Computed values

compound	symmetry	case	method	theoretical smallest direct gap [eV]
Ca2SnSe4	Pbam	(010) surface, 5.8 Å film	r2SCAN+SOC	1.437
Ca3STe2	P-3m1	-	HSE	3.229
SrScCuTe3(010) surface	#11	4.2 Å film	HSE	2.820
beta-strontium cyanamide(11-20) surface	-	3.9 Å film	HSE	4.079
Ga3N2P(100) surface	#5	15.2 Å film	WC	1.147
RbClF	I4/mmm	(100) surface, 7.9 Å film	HSE	3.957
B5P2AsSb2(010) surface	#44	3.4 Å film	HISS	1.843
BeCdO2	#122	-	r²SCAN	2.010